Calculated properties

GeSi2O6 in C2 / GW (G0W0@PBE) / calculated band gap Eg: 7.66 eV
YAlO3 in R-3c / HSE06@PBE / calculated band gap Eg: 7.06 eV
Sn2CGe in P-4m2, at 6 GPa / DFT (LDA) / calculated band gap Eg: 0.00 eV
KNaF2 in R-3m / HSE06@PBE / calculated band gap Eg: 8.05 eV
TlGaSeTe in Fmmm, -0.8% [100] uniaxial strain / HSE06@PBE (remark: doubtful: the k-points may have missed a band edge, or a crossing of bands) / calculated band gap Eg: 0.62 eV
barium strontium titanium oxide (Ba2SrTi3O9) in Cmmm, ε_biax = +2% in the (001) plane / vdW-DF-C09 / calculated band gap Eg: 1.65 eV
lanthanum yttrium oxide (La4Y2O9) in C2/m / DFT-PBEsol / calculated band gap Eg: 3.74 eV
La2Zn17 in R-3m, +0.75% uniaxial strain along [1-100] / DFT-PBE / calculated band gap Eg: 0.00 eV
Pd-Ni compound Pd4Ni3 in R-3m / r2SCAN+rVV10 / calculated band gap Eg: 0.00 eV
WMo3S4Se4 in Pm, ε_biax = -2% in the (001) plane / HSE06@PBE / calculated band gap Eg: 1.37 eV
Cs2CdS2O6 in R-3m, at 3 GPa / DFT-PBEsol / calculated band gap Eg: 3.48 eV
Al3PAsSb in P3m1, -2% [11-20] uniaxial strain / PBE0 / calculated band gap Eg: 1.63 eV